* wurtzite GaN in P63mc, interstitial Ir, charge 0, spin 1/2, about Cs symmetry, nucleus: Ga with 4 N at 1.95 to 1.99 Å and 1 Ir at 2.58 Å, 2.58 Å from the atom with the most spin, mean of 2 alike: HSE06 quadrupole coupling eQVzz/h of ⁶⁹Ga 12.3 MHz, field-gradient asymmetry η 0.53, net spin on the atom (in its Voronoi cell) -0.001 electrons, net s spin on the atom (in its PAW sphere) -0.001 electrons, net p spin on the atom (in its PAW sphere) -0.001 electrons